First-principles data

Compound  Symmetry  System  Method  Remark  Electron affinity at the semilocal level [eV]  Ionization energy (IE) calculated with a semilocal XC functional [eV]
HgAl2S2 (0001) surface  #166  -  r2SCAN+rVV10  -  4.45  5.44
BiCoS (100) surface  #198  -  r2SCAN+rVV10  -  4.26  4.70
Ta2Pd3Se8 (110) surface  #55  -  r2SCAN+rVV10  -  4.71  5.39
TmAgMo2O8 (101) surface  #126  -  r2SCAN meta-GGA  4f levels left out  5.01  8.17
ZrNBr (0001) surface  #166  -  r2SCAN+rVV10  -  4.68  6.39
PbSnTe2 (10-14) surface  #166  -  r2SCAN+rVV10  about 0.5 eV less on a face of like energy  3.85  4.37
Cu3TaSe2S2 (110) surface  #35  -  r2SCAN+rVV10  -  2.85  4.70
CaZrSi2O7 (100) surface  #5  -  r2SCAN+rVV10  -  2.89  8.28
BaBeSiO4 (010) surface  #8  -  r2SCAN meta-GGA  -  2.38  7.60
Mg2ZnSeS2 (110) surface  #36  -  r2SCAN+rVV10  -  3.10  6.60
TlLaZrO4 (001) surface  #129  -  r2SCAN+rVV10  -  1.86  4.35
RbTbSe2  R-3m  (10-14) surface  r2SCAN+rVV10  4f levels left out  2.60  4.81